First-principles data

* single zinc adatom at a close-packed step of W(110): transition-state theory on r2SCAN+rVV10 (remark: this method missed its lab check on barriers; the slab's magnetism may be an artefact) rate constant k(25 °C) per path for descent of the step by hopping 36000 s⁻¹, rate constant k(100 °C) per path for descent of the step by hopping 1.3e+06 s⁻¹, rate constant k(250 °C) per path for descent of the step by hopping 8.3e+07 s⁻¹, rate constant k(400 °C) per path for descent of the step by hopping 8.2e+08 s⁻¹
* amorphous InGaZnO_x (In/Ga/Zn molar ratio 3/1/2), Zn atom (bonded to 4 O; 3.84 Å from the defect) at an O vacancy holding two H (charge 0; as two H on metals; the missing O was bonded to 2 In, 1 Ga and 1 Zn; nearest metals In at 2.0 Å, In at 2.2 Å, Ga at 2.3 Å, Zn at 2.8 Å and Ga at 3.3 Å): r2SCAN meta-GGA (remark: such values missed their lab check; a learned potential made the glass; includes a lasting rearrangement of the glass) QCC C_Q for Zn-67 37.8 MHz, EFG asymmetry parameter η 0.50
* bare a-Al2O3, C atom (bonded to 3 H and O) of intact adsorbed MeOH, adsorption density 0.90 nm⁻²: r2SCAN ΔSCF on r2SCAN+rVV10 geometries (remark: one small patch, and a learned potential made the glass; at best metastable, as a reacted form is lower) C 1s binding energy (referenced to the vacuum level of the adsorbate-free surface, calibrated to one measured line) 293.60 eV
* 2H-MoTe2 (P63/mmc) with S on 2.08% of the Te sites (5.4×10²⁰ cm⁻³), bulk layered crystal, periodic array of neutral dopants, at the undoped r2SCAN+rVV10 lattice, no spin-orbit coupling: LAK on r2SCAN+rVV10 geometries (remark: not checked against measurements) E_V(doped) − E_V(undoped) with the host cores aligned 0.020 eV, Bloch spectral weight of the VB edge 99 %, sulfur character of the valence band edge 1.0 %, energy shift of the bottom of the conduction band on doping, with the cores of the host atoms lined up 0.010 eV, spectral weight retained by the conduction band edge 96 %, S contribution to the conduction band minimum 0.4 %